Simulation summary

| Formula | System | Method | Remark | log10 of the reactive sticking coefficient at 300 °C, neglecting site blocking by the layer |
|---|---|---|---|---|
| MoOCl4* dissociation to MoCl4* + O* on H/Mo(110) with 10.7 H atoms/nm² | 1.12 nm² cell | harmonic transition-state theory on RPBE//rev-vdW-DF2 | the layer rearranges into a higher form than its reference, and a lower one may exist; no saddle, as the path falls straight to the products; may be too fast, as any rise to the separated fragments isn't counted | 0.0 |